Calculated properties

Calculations on Al5Cu4Ni [C2/m] (on the lattice of AgCu4Al5) with DFT-LDA yield a density of electronic states g(E) within roughly 0.2 eV on either side of the Fermi level of 0.257 states/eV per atom.